According to DFT-r2SCAN, Pb2HfZrO6 (I4mm) (-2% equibiaxial strain in (110)) has a cell parameter a of 5.816 angstrom, a cell length c of 8.283 angstrom, a density of 9.253 g/cm3, a mean NN distance of 2.124 angstrom, a shortest Hf nearest-neighbour distance of 1.966 angstrom and a longest Hf bond length in the first coordination shell of 2.154 angstrom.